Computed values

At the rigid-ion Morse (force field) level, a MgGeO₃(001) slab (#12) (5.7 Å thick film) shows a surface energy of 1.10 J/m2.

At the revPBE level, a body-centered cubic Nb(001) slab (16.5 Å thick film) (remark: doubtful: it includes the strain energy of another functional's geometry) shows a surface energy of 2.20 J/m2. Experimentally, Nb (Im-3m) has a mean surface energy of 2.1 J/m² (high temperature, printed temperature unit doubtful).